| Compound | Symmetry | Method | Formation energy per atom [eV atom⁻¹] |
|---|---|---|---|
| Co₃Ga₄ | #229 | r2SCAN | -0.2 |
| HfTi₃TaN₅ | #44 | r2SCAN | -1.7 |